DFT results

polar o-phase HfO2 (Pca2_1) doped with Sc on 6.25% of cation sites, with 1.56% of the O sites vacant for charge compensation and a further 1.56% vacant uncompensated, σ = 0, Hf30Sc2O62 SQS (one configuration), monodomain, direction 1 = longest axis, direction 3 = +P defined from the fluorite structure by DFT (LDA) (remark: not checked against measurements) -> C11 409 GPa, C22 396 GPa, C33 390 GPa, C23 137 GPa, C13 134 GPa, C12 168 GPa
zinc- and silicon-codoped wurtzite GaN, with 8.33% and 8.33% of cation sites occupied, respectively, (0001) film, εxx = εyy = +2%, single SQS cell (Ga40Zn4Si4N48), single ferroelectric domain by DFT (r2SCAN) (remark: not checked against measurements) -> C11 319 GPa, C12 101 GPa, C13 89 GPa, C33 350 GPa, C44 98 GPa